Simulation summary

| crystal | case | method | electron affinity [eV] |
|---|---|---|---|
| H-type La2Si2O7 (010) | top layer O, then SiO, from the bulk band edges | HSE06 | 1.1 |